DFT results

PBEsol+U+V (U and V by linear response) gives La2FeVO6 (No. 14) (element: V) a maximum local magnetic moment (PBEsol+U+V) of 3.94 μB.